| compound | space group | method | result |
|---|---|---|---|
| LiPdCuGe | F-43m | linear response in r²SCAN | electron-phonon coupling λ 0.78 |
| MgHg2Se3 | P3m1 | optB86b-vdW | density 6.39 g/cm³; energy above competing phases 35 meV/atom |